Simulation summary

formula & symmetry & system & functional & result \\
\hline
NbPtS$_3$Se & Pm & - & rVV10 & DOS near E$_F$ (about ±0.4 eV) 0.427 states/eV per atom; Hill shear modulus 29.40 GPa; VRH Young's modulus 73.82 GPa; ν$_H$ 0.256 \\
Bi$_2$O$_2$Sr$_5$ & P4/mmm & - & MS0 & computed E$_{gap}$ 0.81 eV \\
rutile vanadium dioxide & P4$_2$/mnm & C$_{\mathrm{O}}$ center, 1/16 substitution & r²SCAN & DOS near E$_F$ (about ±0.4 eV) 0.327 states/eV per atom; spin polarization P close to the Fermi level 98.37 %; net μ$_{spin}$ per cell 6 Bohr magnetons; largest atomic spin magnetic moment 1.079 Bohr magnetons \\
IrO$_8$V$_2$W & Imm2 & - & PBEsol & computed E$_{gap}$ 0.00 eV \\